## Bi2CoO5Pd [P2/m]
r2SCAN+U results
ρ: 8.68 g/cm³
ΔE vs. competing phases: 121 meV atom⁻¹

## WSeS (tungsten sulfoselenide) [P-3m1]
r2SCAN+rVV10 results
ρ: 8.44 g/cm³
ΔE vs. competing phases: 13 meV atom⁻¹
cohesive energy per atom: 5.48 eV atom⁻¹

## ordered Na2Sn0.5Ge0.5BrCl3 [P1]
r2SCAN+rVV10 results
ρ: 3.01 g/cm³
ΔE vs. competing phases: 51 meV atom⁻¹
cohesive energy per atom: 3.20 eV atom⁻¹

## LiO4RhTi [Imma]
r²SCAN results
ρ: 4.98 g/cm³
ΔE vs. competing phases: -3 meV atom⁻¹
cohesive energy per atom: 5.56 eV atom⁻¹
observed: LiO4RhTi (spinel, Fd-3m): density 4.94 g/cm³ (X-ray)